Simulation summary

compound & case & theory & remark & thermodynamic charge-state transition energy (0/-2) measured from the valence band top of 4H-SiC [eV] \\
\hline
Al on Si's site with added H near the interface of nitrided SiO2 on 4H-SiC(11-20) & distance 2.1 Å from interface 1 into 4H-SiC & DFT-r2SCAN & one site in one model; one charge is only metastable; its depth differs with its charge; the same calculation in HSE06 missed its lab check & 3.06 \\